Computed values

Crystal, Space group, System, Method, Remark, Result
TiVCo2Sb2, P-4m2, -, r2SCAN+SOC, -, electronic DOS in a window of about ±0.2 eV centered on the Fermi energy 0.428 states/eV per atom; maximum local spin moment 1.626 μB; highest atom-resolved orbital moment mL in absolute value 0.027 μB
Nb4V3Mo2, P-3m1, -, AM05, -, electronic DOS in a window of about ±0.2 eV centered on the Fermi energy 1.139 states/eV per atom
Ag₅Ca, F4̄3m, -, MS2, -, electronic DOS in a window of about ±0.2 eV centered on the Fermi energy 0.416 states/eV per atom
In₃Y, I4/mmm, -, mBEEF, -, electronic DOS in a window of about ±0.2 eV centered on the Fermi energy 0.489 states/eV per atom; mean carrier speed at the Fermi energy 8.026 10⁵ m/s
Zr2N2Te, P63/mmc, -, r²SCAN, -, electronic DOS in a window of about ±0.2 eV centered on the Fermi energy 0.091 states/eV per atom
TiMo₂S₃Se₃, R3, -, PBEsol+SOC, -, electronic DOS in a window of about ±0.2 eV centered on the Fermi energy 0.480 states/eV per atom
ZnK₃F₆, P1̄, -, HSE03, "doubtful: a missing or small moment may come from starting with too little spin, or none", electronic DOS in a window of about ±0.2 eV centered on the Fermi energy 0.624 states/eV per atom
HfPtNiZn, F-43m, -1% biaxial strain in the (111) plane, HSE12+SOC, -, electronic DOS in a window of about ±0.2 eV centered on the Fermi energy 0.411 states/eV per atom; mean carrier speed at the Fermi energy 6.605 10⁵ m/s; strain energy Es 2.613 meV per atom; average in-plane stress (tensile positive) -2.630 GPa
VIr3, Pm-3m, -, SCAN+rVV10, -, electronic DOS in a window of about ±0.2 eV centered on the Fermi energy 0.460 states/eV per atom; mean carrier speed at the Fermi energy 5.421 10⁵ m/s
NbAu3, P4/nmm, on the lattice of VAu3, r²SCAN, -, electronic DOS in a window of about ±0.2 eV centered on the Fermi energy 0.607 states/eV per atom
GeTe (germanium telluride), Cmcm, -, HSE06+D3(BJ), -, electronic DOS in a window of about ±0.2 eV centered on the Fermi energy 0.111 states/eV per atom
RuTa₂, P3̄m1, -, AM05, -, electronic DOS in a window of about ±0.2 eV centered on the Fermi energy 0.408 states/eV per atom
PtAu3, P4/mmm, -, HSE12s, -, electronic DOS in a window of about ±0.2 eV centered on the Fermi energy 0.306 states/eV per atom; mean carrier speed at the Fermi energy 10.14 10⁵ m/s
PtAl3, P-3m1, -, WC, -, electronic DOS in a window of about ±0.2 eV centered on the Fermi energy 0.351 states/eV per atom; mean carrier speed at the Fermi energy 6.975 10⁵ m/s
ZnCaAsN, P4/nmm, -, HSE, -, electronic DOS in a window of about ±0.2 eV centered on the Fermi energy 0.092 states/eV per atom
CdNi₆Ta, P4/mmm, -, GGA-PBEsol, -, electronic DOS in a window of about ±0.2 eV centered on the Fermi energy 0.872 states/eV per atom; Voigt–Reuss–Hill shear modulus 88.81 GPa; Hill-averaged Young's modulus 232.8 GPa; elastic constant C11 281.5 GPa; elastic constant C12 170.6 GPa; elastic constant C13 166.5 GPa
Zn₃La, Pmmn, constrained to the LaAl₃ lattice, HSE12s, -, electronic DOS in a window of about ±0.2 eV centered on the Fermi energy 0.738 states/eV per atom
Au₃Ni, P4/mmm, -, DFT-LDA, -, electronic DOS in a window of about ±0.2 eV centered on the Fermi energy 0.607 states/eV per atom; mean carrier speed at the Fermi energy 4.410 10⁵ m/s; intraband plasma frequency ωp (isotropic average) 5.878 eV; Drude plasma frequency for light polarized in the basal plane 5.807 eV; Drude plasma energy ħω_p along the c axis 6.019 eV; orientation-averaged ρλ product 10.04 10⁻¹⁶ Ω m²
HgZnPd₄Ca₄, C2/m, -, SOGGA, -, electronic DOS in a window of about ±0.2 eV centered on the Fermi energy 0.415 states/eV per atom
Ag₂ScY, P4/mmm, -, r²SCAN, -, electronic DOS in a window of about ±0.2 eV centered on the Fermi energy 0.675 states/eV per atom; mean carrier speed at the Fermi energy 4.632 10⁵ m/s; intraband plasma frequency ωp (isotropic average) 4.675 eV; Drude plasma frequency for light polarized in the basal plane 4.944 eV; Drude plasma energy ħω_p along the c axis 4.084 eV; orientation-averaged ρλ product 12.29 10⁻¹⁶ Ω m²
Hf₆TeSe₃, Amm2, "(001) biaxial strain, ε = +1%", DFT-LDA, -, electronic DOS in a window of about ±0.2 eV centered on the Fermi energy 0.388 states/eV per atom
MoWV₂, Fm3̄m, pressurized to 1.5 GPa, r²SCAN, -, electronic DOS in a window of about ±0.2 eV centered on the Fermi energy 0.760 states/eV per atom; mean carrier speed at the Fermi energy 5.982 10⁵ m/s
Mo₂AsP, Pmc2₁, -, AM05, -, electronic DOS in a window of about ±0.2 eV centered on the Fermi energy 0.544 states/eV per atom
CuIr₃, Pmmm, -, HSE03, -, electronic DOS in a window of about ±0.2 eV centered on the Fermi energy 0.710 states/eV per atom; mean carrier speed at the Fermi energy 4.873 10⁵ m/s
Ti₄SiC₂S, P6̄m2, -, rSCAN, -, electronic DOS in a window of about ±0.2 eV centered on the Fermi energy 0.362 states/eV per atom
PdMgTe, F4̄3m, -, DFT-LDA, -, electronic DOS in a window of about ±0.2 eV centered on the Fermi energy 0.088 states/eV per atom
CuZr₂B₂, Cmmm, constrained to the Ti₂CuB₂ lattice, r²SCAN, -, electronic DOS in a window of about ±0.2 eV centered on the Fermi energy 0.390 states/eV per atom; intraband plasma frequency ωp (isotropic average) 4.792 eV; orientation-averaged ρλ product 11.61 10⁻¹⁶ Ω m²
Mg4IrPdIn2, P-6m2, -, HSE12s, -, electronic DOS in a window of about ±0.2 eV centered on the Fermi energy 0.438 states/eV per atom
CoIrRuNb, Pmmm, -, HSE03+SOC, -, electronic DOS in a window of about ±0.2 eV centered on the Fermi energy 0.519 states/eV per atom; mean carrier speed at the Fermi energy 5.353 10⁵ m/s
Zn₂NbTi, P4/mmm, -1% axial strain in the [100] direction, HSE12, -, electronic DOS in a window of about ±0.2 eV centered on the Fermi energy 0.421 states/eV per atom; mean carrier speed at the Fermi energy 5.731 10⁵ m/s; strain energy Es 0.748 meV per atom; σ_uniaxial (tensile > 0) -1.351 GPa
TiZrSi₂, Amm2, -, HSE, -, electronic DOS in a window of about ±0.2 eV centered on the Fermi energy 0.248 states/eV per atom; mean carrier speed at the Fermi energy 4.595 10⁵ m/s; Voigt–Reuss–Hill shear modulus 97.31 GPa; Hill-averaged Young's modulus 241.5 GPa; Poisson's ratio νH in the Hill approximation 0.241; vL (polycrystal) 7.525 km s⁻¹
PtCu₂Ag, Ama2, -, HSE, -, electronic DOS in a window of about ±0.2 eV centered on the Fermi energy 0.243 states/eV per atom